First-principles data

| crystal | space group | method | E<sub>form</sub> [eV per atom] |
|---|---|---|---|
| cubic FeIr<sub>3</sub> | Pm-3m | DFT-r2SCAN | -0.08 |
| tetragonal chromium tantalate | I4<sub>1</sub>md | MS2 | -2.66 |
| SrLaPd2 | Pmmn | DFT-r2SCAN | -0.74 |
| orthorhombic WCoB | Pnma | r²SCAN+rVV10 | -0.39 |
| monoclinic Na<sub>3</sub>Bi<sub>2</sub>O<sub>6</sub> | P2/c | r²SCANh | -1.34 |
| cubic barium metatantalate | Fm-3m | DFT-r2SCAN | -3.21 |
| tetragonal Ni<sub>3</sub>Hg<sub>2</sub>Ga<sub>2</sub> | I4/mmm | DFT-r2SCAN | -0.13 |
| orthorhombic PaSbO<sub>4</sub> | Pna2<sub>1</sub> | DFT-r2SCAN | -2.80 |
| CsLiZn12Al2 | P-3m1 | r²SCAN+rVV10 | -0.03 |
| tetragonal CsY<sub>18</sub>N<sub>18</sub> | P4/mmm | r²SCAN+rVV10 | -1.89 |
| orthorhombic Zr<sub>3</sub>Ru<sub>2</sub>OsB<sub>3</sub> | Pmma | DFT-r2SCAN | -0.74 |
| HfZr2CTe | Cmcm | DFT-r2SCAN | -0.87 |
| triclinic Cd<sub>15</sub>Ga<sub>16</sub>SnO<sub>16</sub>N<sub>16</sub> | P1 | DFT-HSE06 | -0.78 |
| triclinic GdAg<sub>14</sub>Cd<sub>6</sub>InSn<sub>6</sub>Te<sub>14</sub>Se<sub>14</sub> | P1 | r²SCAN+rVV10 | -0.34 |
| trigonal Hf<sub>3</sub>Pb<sub>2</sub>C<sub>2</sub> | P-3m1 | DFT-r2SCAN | -0.69 |
| Co3Ir4Al | P4/mmm | DFT-r2SCAN | -0.16 |